Computed values

Formula & Space group & Theory & Hole mass (harmonic mean over directions) [m_e] \\
\hline
Sc2GaAlN4 & R3m & LDA & 0.670 \\
BAlP2 & P-4m2 & PBEsol & 0.345 \\